DFT results

formula & symmetry & experimental value & method & remark & E$_{form}$ [eV/atom] \\
\hline
ZrWSnS$_6$ & Cm & - & r2SCAN+D3(BJ) & - & -0.96 \\
ordered Al$_{0.25}$In$_{0.5}$Ga$_{0.25}$N & I$\bar{4}$ & - & PET-OMat-S (machine-learned potential) & - & -0.45 \\
Li3MgPt4Zn4 & Cm & - & PET-OMat-S (machine-learned potential) & - & -0.58 \\
TiPd & P4/nmm & - & PBEsol & - & -0.54 \\
AlIn$_5$N$_5$As & P$\bar{6}$m2 & - & LDA & doubtful: it includes the strain energy of another functional's geometry & 0.33 \\
Ti$_3$MoRu$_3$Co & P4mm & - & HSE06 & doubtful: it includes the strain energy of another functional's geometry & -0.66 \\
diarsenic triselenide & P$\bar{3}$m1 & As2Se3 (phase not stated): formation enthalpy -102.6 kJ/mol & RPA@r2SCAN & - & -0.08 \\
C$_{26}$H$_{17}$I$_2$NO$_4$ & P$\bar{1}$ & - & rVV10 & - & -0.19 \\
Sc2Zr3N4 & P-3m1 & - & r2SCAN & - & -1.90 \\
Cs$_2$SnClBr$_5$ & I4mm & - & HSE06 & - & -1.45 \\
CdMnGe & P4/nmm & - & HSE06 & - & -0.02 \\
Mn$_6$ZnGe & P$\bar{6}$m2 & - & AM05 & doubtful: it includes the strain energy of another functional's geometry & 0.03 \\
Ta$_2$MoSe$_4$Te$_2$ & P3m1 & - & PET-OMat-S (machine-learned potential) & doubtful: it includes the strain energy of another functional's geometry & -0.63 \\
Sr$_3$MoO$_6$ & C2/m & - & r2SCAN & - & -2.88 \\
Ti$_2$ReSSe$_5$ & Cm & - & r2SCAN+D3(BJ) & - & -0.92 \\
Fe$_4$Ni$_2$GaSn & P$\bar{4}$m2 & - & PBEsol & - & -0.10 \\
Zn$_6$Te$_5$Se & C2/m & - & SevenNet-0 (machine-learned potential) & - & -0.24 \\
CuAl2-type iron digermanide & - & - & LDA & - & -0.19 \\
Pb2MgSSe2 & I4mm & - & PBEsol & - & -0.74 \\
Zr$_4$NO & I4$_1$md & - & PBEsol & - & -1.67 \\
In4Ga3AlP8 & P-4m2 & - & r2SCAN & - & -0.45 \\
gallium orthoniobate & C2/m & - & PBEsol & - & -2.45 \\
Li7TaO6 & R3 & - & PBEsol & - & -2.25 \\
dicobalt arsenide & I4/mmm & Co2As (phase not stated): formation enthalpy -13.5 kcal/mol (298 K) & HSE06 & - & 0.19 \\
ordered Lu$_2$Si$_{1.5}$Ge$_{0.5}$O$_7$ & R$\bar{3}$m & - & PBEsol & - & -3.11 \\
Hf5S4 & I4/m & - & vdW-DF2 & - & -1.07 \\
Zr$_{10}$MnW & P$\bar{1}$ & - & PBEsol & - & 0.03 \\
ordered Hf$_{0.5}$Zr$_{0.5}$GeAs & P4mm & - & RPA@r2SCAN & - & -0.73 \\
Mg$_2$Pb$_5$S$_5$Se$_2$ & R3m & - & PET-OMAD-S (machine-learned potential) & - & -0.75 \\
Fe2Pt3Ni2 & Cm & - & optPBE-vdW & doubtful: it includes the strain energy of another functional's geometry & -0.09 \\
MgZn$_2$F$_6$ & P$\bar{3}$1m & - & r2SCAN & - & -2.99 \\
NiAg$_6$Al & P4/mmm & - & MACE-MPA-0 (machine-learned potential) & - & 0.06 \\